Zn₂SiO₄ glass, reaction Si-O + H2 → Si-H + H-O of one molecule with one Si-O bond, one scissile bond (1.62 Å, chosen for a low TS), attacked Si center bound to 4 O, leaving-group O to 1 Si and 2 Zn at 120° and 141° to the scissile bond by PBE0-D3(BJ) on r²SCAN+rVV10 geometries (remark: not checked against measurements; a learned potential made the glass; the search is unsure in glasses with a metal) => energy of the molecule beside the bond before it reacts (relative to the free gas and the empty glass) 0.38 eV